Computed values

Rb₂KTlCl₄ (space group #10) / DFT-r2SCAN / static k value 7.3
ordered MgS₀.₂₅Te₀.₇₅ (space group #38) / DFT (LDA) / static k value 7.9
Rb₂HfBr₆ (space group #87) / DFT-r2SCAN / static k value 7.5
Cs2PtF2Br2 (space group Pmm2) / DFT-PBEsol / static k value 6.4
scandium(III) chloride (space group #221) / DFT (LDA) / static k value 17.9
N₂H₈AtCl (space group #216) / DFT-r2SCAN / static k value 11.3
MgY₂F₈ (space group #12), +3% [010] uniaxial strain / DFT-PBEsol / static k value 9.6
OsSi₄P₄ (space group #1), +3% [010] uniaxial strain, lateral dimensions fixed / DFT-PBEsol / static k value 18.8
CaCdAsH (space group P63mc), +1% uniaxial strain along [11-20] / GAM (remark: doubtful) / static k value 23.9
Mg₂AgGaSe₄ (space group #121), [100]–[001] shear strain: +1.12% / DFT-PBEsol / static k value 9.0
ordered Mg₀.₇₅Zn₀.₂₅Se (space group #38), +2% (010) biaxial strain, out-of-plane dimension fixed / DFT-PBEsol / static k value 8.1
BaZrN₂ (space group #129) / DFT-r2SCAN / static k value 30.1
Tl₂SrPbBr₆ (space group #146) / DFT-PBEsol / static k value 11.4
ordered Mg₀.₂₅Zn₀.₇₅S₀.₇₅Se₀.₂₅ (space group #38), (001)-plane biaxial strain: -3% / DFT-r2SCAN / static k value 8.0
Sr₂LuPO₆ (space group #225), initialized in the C2/m phase / DFT-PBEsol / static k value 20.8
MgAgCl₃ (space group #162) / DFT-PBEsol / static k value 6.9
NaBrF₂ (space group #194), at p = 16 GPa / DFT-r2SCAN (remark: doubtful) / static k value 4.5
BeZnTe₂ (space group #31) / DFT-PBEsol / static k value 10.1
CaSiTeO₆ (space group #188), +1.5% [0001] uniaxial strain / DFT-PBEsol / static k value 9.6
RbNa4CuO2Se (space group P4/mmm), on the lattice of KNa4CuO2Se / DFT-r2SCAN / static k value 7.7
CaLa₂SnO₆ (space group #146) / DFT-r2SCAN / static k value 24.8
LiNbO3-type zinc metagermanate (space group #161), +2% [112̄0] uniaxial strain, lateral dimensions fixed / DFT-r2SCAN / static k value 19.5
Rb4SeSO6 (space group P3m1) / DFT-PBEsol / static k value 9.2
KBaAs (space group F-43m) / DFT-PBEsol (remark: doubtful) / static k value 10.4